DFT results

Al$_3$In$_3$P$_2$N$_3$Sb (space group Pmm2, #25), (100)-plane biaxial strain: +0.5% | r2SCAN meta-GGA | theoretical E$_{gap}$: 0.00 eV